Computed values

## amorphous Ge30P10S40Se20
r2SCAN+rVV10 results
remark: a learned potential made the glass
mean Born effective charge of germanium: 2.49 e
mean Born effective charge of phosphorus: 0.84 e
mean Born effective charge of sulfur: -1.45 e
mean Born effective charge of selenium: -1.23 e

## amorphous Hf85Si15 oxynitride with 22% N
r2SCAN+rVV10 results
remark: a learned potential made the glass
constant-volume specific heat (harmonic approximation, 100 K): 0.117 kJ/(kg K)
constant-volume specific heat (harmonic approximation, 150 K): 0.172 kJ/(kg K)
constant-volume specific heat (harmonic approximation, 200 K): 0.217 kJ/(kg K)
constant-volume specific heat (harmonic approximation, 250 K): 0.251 kJ/(kg K)
constant-volume specific heat (harmonic approximation, 300 K): 0.278 kJ/(kg K)
constant-volume specific heat (harmonic approximation, 400 K): 0.312 kJ/(kg K)

## amorphous Nb71La29 oxide
r2SCAN+rVV10 results
remark: a learned potential made the glass
constant-volume specific heat (harmonic approximation, 500 K): 0.503 kJ/(kg K)
constant-volume specific heat (harmonic approximation, 600 K): 0.520 kJ/(kg K)

## Si0.67La0.19Al0.14O0.56N0.85 glass
r2SCAN+rVV10 results
remark: a learned potential made the glass
constant-volume specific heat (harmonic approximation, 500 K): 0.694 kJ/(kg K)
constant-volume specific heat (harmonic approximation, 600 K): 0.736 kJ/(kg K)

## Al$_{40}$O$_{60}$ glass (at.%), Ag substituting for Al, mean across sites
HSE06 results
remark: this method failed its lab check; a learned potential made the glass
U_eff (q = -1): 0.42 eV

## Si$_{93}$N$_7$ glass (at.%, 2.479 g/cc)
r2SCAN+rVV10 results
remark: a learned potential made the glass
constant-volume specific heat (harmonic approximation, 500 K): 0.834 kJ/(kg K)
constant-volume specific heat (harmonic approximation, 600 K): 0.858 kJ/(kg K)

## (In$_2$O$_3$)$_{0.681}$(GeO$_2$)$_{0.319}$ glass
r2SCAN+rVV10 results
remark: a learned potential made the glass
material density: 6.57 g/cm3

## (SnO$_2$)$_{0.815}$(In$_2$O$_3$)$_{0.087}$(ZnO)$_{0.098}$ glass
r2SCAN+rVV10 results
remark: a learned potential made the glass
material density: 6.57 g/cm3

## (HfO$_2$)$_{0.83}$(SiO$_2$)$_{0.17}$ glass
r2SCAN+rVV10 results
remark: a learned potential made the glass
material density: 8.31 g/cm3

## (HfO$_2$)$_{0.61}$(TiO$_2$)$_{0.39}$ glass
r2SCAN+rVV10 results
remark: a learned potential made the glass
high-frequency dielectric constant ε$_∞$: 4.84
ε$_{static}$: 24.4

## B$_{0.58}$Ca$_{0.37}$Al$_{0.05}$O$_{0.604}$N$_{0.474}$ glass
r2SCAN+rVV10 results
remark: a learned potential made the glass
longitudinal sound velocity v$_l$: 6.12 km/s
transverse elastic wave velocity: 3.13 km/s

## Hf$_{0.62}$Si$_{0.38}$O$_{1.063}$N$_{0.624}$ glass
r2SCAN+rVV10 results
remark: a learned potential made the glass
constant-volume specific heat (harmonic approximation, 500 K): 0.386 kJ/(kg K)
constant-volume specific heat (harmonic approximation, 600 K): 0.404 kJ/(kg K)

## Si$_{41}$C$_5$N$_{25}$H$_{29}$ glass (at.%, 1.886 g/cc)
r2SCAN+rVV10 results
remark: a learned potential made the glass
modulus of elasticity: 70.937 GPa
average bond distance: 1.918 Å
ΔE$_f$: -0.397 eV/atom
pressure (p): -1.829 GPa

## (Y$_2$O$_3$)$_{0.504}$(ZrO$_2$)$_{0.374}$(La$_2$O$_3$)$_{0.122}$ glass
r2SCAN results
remark: a learned potential made the glass
static k value: 19.688

## Fe$_{73}$Hf$_{15}$Si$_{12}$ glass
r2SCAN results
remark: a learned potential made the glass; some cells are partly ordered
material density: 8.88 g/cm3

## Ta$_{28.57}$O$_{71.43}$ glass (at.%), Mo substituting for Ta
HSE06 results
remark: this method missed its lab check; a learned potential made the glass
standard deviation of the site distribution of vertical levels for the +1 to 0 transition, referenced to the valence band top: 0.33 eV
standard deviation of the site distribution of vertical levels for the 0 to +1 transition, referenced to the valence band top: 0.35 eV
standard deviation of the site distribution of vertical levels for the 0 to -1 transition, referenced to the valence band top: 0.26 eV
standard deviation of the site distribution of vertical levels for the -1 to 0 transition, referenced to the valence band top: 0.29 eV
standard deviation of the site distribution of vertical levels for the -2 to -1 transition, referenced to the valence band top: 0.11 eV